Computed values

Crystal & Space group & Functional & Result & experimental value \\
\hline
KCdAs & P4/nmm & DFT-r2SCAN & calculated density 4.54 g cm⁻³; formation energy with respect to competing phases -102 meV per atom; cohesive energy (E$_{coh}$) 2.16 eV atom⁻¹ & - \\
lanthanum fluoride & P6$_3$/mmc & DFT-r2SCAN & calculated density 5.92 g cm⁻³; formation energy with respect to competing phases 19 meV per atom; cohesive energy (E$_{coh}$) 6.13 eV atom⁻¹ & LaF3 (P-3c1): density = 6 g/cm³, cohesive energy = 6.13 eV per atom (heats of formation) \\
Zn3(BO3)2 & C2/c & DFT-r2SCAN & calculated density 4.25 g cm⁻³; cohesive energy (E$_{coh}$) 5.15 eV atom⁻¹ & - \\
RbCo$_2$P$_2$ & I4/mmm & DFT-r2SCAN & calculated density 4.76 g cm⁻³; formation energy with respect to competing phases -84 meV per atom; cohesive energy (E$_{coh}$) 3.97 eV atom⁻¹; total DOS at the Fermi energy 0.35 per eV per atom & - \\